a-GaZnO (Ga:Zn = 5:1), O atom (neighbours Ga at 1.88 Å (which has 5 O), Ga at 1.90 Å (4 O), Ga at 1.98 Å (6 O), Zn at 2.48 Å (4 O); 2.59 Å from the defect) at interstitial H (charge -1; as H on metal; nearest metals Zn at 1.7 Å, Ga at 1.7 Å, Zn at 2.5 Å, Ga at 2.9 Å and Ga at 3.1 Å) by r²SCAN (remark: not checked against measurements; a learned potential made the glass; usually not the lowest form at this charge; without the cell's charged background, about 0.2 eV higher per unit of positive charge; with the core hole its sign may differ) -> initial-state oxygen 1s core-electron binding energy minus its mean value in the film without defects -0.93 eV, initial-state oxygen 1s core-electron binding energy minus that of the same atom without the defect -0.59 eV
amorphous In-Ga-Zn oxide (In:Ga:Zn = 2:1:1), O atom (neighbours Ga at 1.88 Å (which has 3 O), In at 2.10 Å (5 O), In at 2.15 Å (5 O); 3.01 Å from the defect) at an O vacancy with one H 2.3 Å away (charge -1; as H on metal; the missing O was bonded to 1 In and 2 Ga; the metals nearest to the vacant site are Ga at 1.7 Å, In at 1.7 Å, Ga at 2.2 Å, Zn at 3.2 Å and In at 3.2 Å) by r²SCAN (remark: not checked against measurements; a learned potential made the glass; it may ionize in a larger cell; metals trap two of the electrons, and in HSE06 such forms are almost never as stable as charge +1; without the cell's charged background, about 0.2 eV higher per unit of positive charge; with the core hole its sign may differ) -> initial-state oxygen 1s core-electron binding energy minus its mean value in the film without defects 0.01 eV, initial-state oxygen 1s core-electron binding energy minus that of the same atom without the defect -0.45 eV
amorphous InGaZnO_x (In/Ga/Zn molar ratio 3/2/1), O atom (bonded to 3 In and 1 Ga; 2.90 Å from the defect) at interstitial H (charge +1; as a hydroxyl; nearest metals Ga at 2.5 Å, In at 2.6 Å, Ga at 2.6 Å, In at 2.7 Å and In at 2.8 Å) by r²SCAN (remark: not checked against measurements; a learned potential made the glass; without the cell's charged background, about 0.2 eV higher per unit of positive charge; with the core hole its sign may differ) -> initial-state oxygen 1s core-electron binding energy minus its mean value in the film without defects 0.49 eV, initial-state oxygen 1s core-electron binding energy minus that of the same atom without the defect -0.19 eV
a-GaZnO (Ga:Zn = 1:5), O atom (bonded to 3 Zn; to 4 Zn without the defect; 3.25 Å from the defect) at interstitial H (charge +1; as a hydroxyl; nearest metals Zn at 2.4 Å, Zn at 2.5 Å, Zn at 2.6 Å, Zn at 2.6 Å and Ga at 2.8 Å) by r²SCAN (remark: not checked against measurements; a learned potential made the glass; without the cell's charged background, about 0.2 eV higher per unit of positive charge; with the core hole its sign may differ) -> initial-state oxygen 1s core-electron binding energy minus its mean value in the film without defects -0.89 eV, initial-state oxygen 1s core-electron binding energy minus that of the same atom without the defect -0.44 eV
amorphous InGaZnO4 generated with a cooling rate of 270 K/ps, O atom (bonded to 3 In and 1 Ga; 3.32 Å from the defect) at an O vacancy (charge +2; the missing O was bonded to 1 In, 1 Ga and 1 Zn; nearest metals Zn at 1.9 Å, In at 2.2 Å, Zn at 2.5 Å, Ga at 3.1 Å and Zn at 3.4 Å) by r²SCAN (remark: not checked against measurements; a learned potential made the glass; includes a lasting rearrangement of the glass; without the cell's charged background, about 0.2 eV higher per unit of positive charge; with the core hole its sign may differ) -> initial-state oxygen 1s core-electron binding energy minus its mean value in the film without defects -0.05 eV, initial-state oxygen 1s core-electron binding energy minus that of the same atom without the defect 0.25 eV
amorphous InGaZnO_x (In/Ga/Zn molar ratio 1/3/6), O atom (bonded to 1 Ga and 2 Zn; to 1 Ga and 3 Zn without the defect; 3.00 Å from the defect) at interstitial H (charge -1; as a hydroxyl; nearest metals Zn at 2.2 Å, Zn at 2.4 Å, Ga at 2.4 Å, Zn at 2.7 Å and Zn at 2.8 Å) by r²SCAN (remark: not checked against measurements; a learned potential made the glass; metals trap two of the electrons, and in HSE06 such forms are almost never as stable as charge +1; includes a lasting rearrangement of the glass; without the cell's charged background, about 0.2 eV higher per unit of positive charge; with the core hole its sign may differ) -> initial-state oxygen 1s core-electron binding energy minus its mean value in the film without defects -0.45 eV, initial-state oxygen 1s core-electron binding energy minus that of the same atom without the defect -0.17 eV
amorphous In-Ga-Zn oxide (In:Ga:Zn = 2:1:3), O atom (neighbours Ga at 1.86 Å (which has 4 O), Zn at 1.96 Å (4 O), Zn at 2.05 Å (4 O), In at 2.26 Å (6 O)), defect-free, quenched sample 3 by r²SCAN (remark: not checked against measurements; a learned potential made the glass) -> initial-state oxygen 1s core-electron binding energy minus its mean value in the film without defects 0.58 eV
amorphous In-Ga oxide (In:Ga = 3:1), O atom (bonded to 3 In and 1 Ga; 3.89 Å from the defect) at an O vacancy holding one H (charge +1; as H on metal; the missing O was bonded to 3 In and 1 Ga; nearest metals In at 2.0 Å, In at 2.1 Å, Ga at 2.1 Å, In at 2.7 Å and Ga at 3.7 Å) by r²SCAN (remark: not checked against measurements; a learned potential made the glass; without the cell's charged background, about 0.2 eV higher per unit of positive charge; with the core hole its sign may differ) -> initial-state oxygen 1s core-electron binding energy minus its mean value in the film without defects 0.98 eV, initial-state oxygen 1s core-electron binding energy minus that of the same atom without the defect 0.03 eV